DFT results

Calculations on NaCdAs (010) [Pnma] (8.9 Å thick film) with r2SCAN+rVV10 yield a CBM depth below vacuum of 3.60 eV.

Calculations on RhNi2Zn3 [P4/mmm] with MACE-MPA-0 (machine-learned potential) yield a K0 of 145 GPa.

With DFT-PBEsol, we obtain for FeCo6Ni5 (001) [Immm] (15.5 Å thick film) a WF of 4.77 eV.

Calculations on the (010) surface of Ir2Al8Ge [C2/m] (7.1 Å film) with r2SCAN+SOC (remark: doubtful: it includes the strain energy of another functional's geometry) yield a specific surface energy of 1.30 J/m2.

Calculations on a film with its surfaces parallel to the (10-10) planes of TiCr2 (thickness t ≈ 8 Å) with optPBE-vdW yield a WF of 4.21 eV.

With hybrid DFT (HSE06), we obtain for Cs2SrZn2S4 [C2/m] a calculated band-gap energy of 3.55 eV.

Calculations on Ni substituting for Pt (site 2 of 4) in Ti2Pt9Pd [P4/mmm] (1 in 18) with DFT (r2SCAN) yield a lattice parameter a of 3.896 angstrom, a c-axis length of 11.80 angstrom, an average distance from the dopant site to its 12 nearest neighbors of 2.738 angstrom and a ΔV/V (per-atom volumes) of -1.129 %.

With r2SCAN+SOC, we obtain for VMo2 [Cmcm] an average DOS within approximately ±0.4 eV of the Fermi level of 0.570 states/eV per atom.

Calculations on a film with its surfaces parallel to the (001) planes of Co2Ag2Cu (thickness t ≈ 11 Å (ordered-cell indices), In substitution at the outermost Ag sites) with hybrid DFT (HSE06) yield a WF of 4.15 eV.

With DFT (r2SCAN), we obtain for Zr4Cu4SiGe3As4 [I-42m] a heat of formation of -0.67 eV atom⁻¹.

With HISS, we obtain for Cd2HgTe3 (100) [Pmn21] (9.2 Å thick film) (remark: doubtful: it includes the strain energy of another functional's geometry) a specific surface energy of 0.23 J/m2.

With DFT-PBEsol, we obtain for a Ga_Ge center in Zr3RuAl3Ge2 [P31m] (on 1 of 6 sublattice sites) an average DOS within approximately ±0.4 eV of the Fermi level of 0.523 states/eV per atom.

With DFT-PBEsol, we obtain for CrMn2Si [Fm-3m] a heat of formation of -0.40 eV atom⁻¹.

With DFT-PBEsol, we obtain for an As_Co center (6-fold site) in Hf4Co7Ge6 [Im-3m] (on 1 of 14 sublattice sites) an average DOS within approximately ±0.4 eV of the Fermi level of 0.651 states/eV per atom, a spin polarisation of the electronic states near the Fermi level of 2.54 %, a total spin moment per cell of 0.937 Bohr magnetons and a largest atomic spin magnetic moment of 0.159 Bohr magnetons.

Calculations on Mn substituting for Fe (site 1 of 2) in FeSi2 [Cmce] (1 in 8) with optPBE-vdW yield a total spin moment per cell of 0.996 Bohr magnetons and a largest atomic spin magnetic moment of 0.870 Bohr magnetons.

With DFT (LDA), we obtain for Cd4ZnSeTe4 (11-20) [R3m] (6.7 Å thick film) a CBM depth below vacuum of 4.01 eV.

With DFT (r2SCAN), we obtain for Lu3In3Te5Se [Cm] a hole conductivity effective mass (directional harmonic mean) of 0.247 mₑ and a mixing enthalpy with respect to R3m LuInSe2 and R3m LuInTe2 of 1.208 meV/atom.

Calculations on a neutral O interstitial in NbTi3O8 [C2/m] (36-atom cell, from the pure elements) with DFT (r2SCAN) yield a defect formation energy of -1.08 eV.

Calculations on a B_C center (next to 1 Si, 2 Ti and 1 W) in WTi2SiC4 [Pm] (on 1 of 16 sublattice sites) with hybrid DFT (HSE06) yield an energy of substitution of 1.17 eV.

Calculations on MoIr (110) [P4/mmm] (7.7 Å thick film) with DFT (LDA) yield a WF of 4.99 eV.

Calculations on Fe substituting for Cu in YZrCu4Si4 [P4/mmm] (12.5% Fe) with DFT-PBEsol (remark: doubtful) yield a total spin moment per cell of 1.509 Bohr magnetons.

Calculations on Sr2CaGa2Ge2 (010) [Immm] (9.2 Å thick film) with DFT (r2SCAN) yield a specific surface energy of 0.94 J/m2.

With DFT-PBEsol, we obtain for the (010) surface of Ta2Se3 [P21/m] (8.4 Å film) a specific surface energy of 1.07 J/m2.

Calculations on a Br_Se center (next to 6 Bi) in Bi5SbSe2Te7 [P1] (on 1 of 4 sublattice sites) with rVV10 (remark: doubtful) yield an energy of substitution of -0.37 eV.

With DFT-PBEsol, we obtain for CaLaAgTe3 [P21/m] a calculated minimum vertical band gap of 0.723 eV.

Calculations on Cd substituting for In in AgInHfS4 [Imma] (1 in 4) with PET-OMAD-S (machine-learned potential) yield an energy of substitution of 0.89 eV.

With MS-B86bl, we obtain for PdAuIn (11-20) [R-3m] (4.4 Å thick film) an average DOS within approximately ±0.2 eV of the Fermi level of 0.552 states/eV per atom.

With r2SCAN+SOC, we obtain for a sheet of Fe2Ga2S5 [P63/mmc] (1 layer) (remark: not the ground state) a WF of 4.16 eV.

With N12, we obtain for YNi2CuGa4 (10-10) [R-3m] (4.7 Å thick film) an average DOS within approximately ±0.2 eV of the Fermi level of 0.456 states/eV per atom.

Calculations on Ag4Au4Al [Cm] with r2SCAN+SOC yield a heat of formation of -0.12 eV atom⁻¹.

Calculations on a S_As center (site 2 of 3) in In6As5Sb [P-1] (on 1 of 10 sublattice sites) with DFT (r2SCAN) yield a lattice parameter a of 4.026 angstrom, a unit-cell parameter b of 7.057 angstrom, a c-axis length of 10.79 angstrom, an average distance from the dopant site to its 6 nearest neighbors of 2.857 angstrom and a ΔV/V (per-atom volumes) of -0.308 %.

Calculations on ZrAgPdSn [F-43m] with DFT-PBEsol (remark: doubtful) yield a mixing enthalpy with respect to Fm-3m ZrPd2Sn and Fm-3m ZrAg2Sn of -26.62 meV/atom.